First-principles data

Crystal & System & Method & Remark & Molecular adsorption energy (negative if bound) [eV] \\
\hline
clean (0001) surface of ruthenium & (cyclopentadienyl)tris(dimethylamido)hafnium adsorbed on a full inhibitor layer of HCOOH (bound by HCOOH → CHO2* + ½ H2; 7.6 per nm²), 1.57 nm² of surface per supercell & r²SCAN+rVV10 & not checked against measurements & -1.12 \\